crystal, symmetry, method, bulk elastic modulus [GPa]
Zr5S4, "I4/m, no. 87", r²SCAN, 95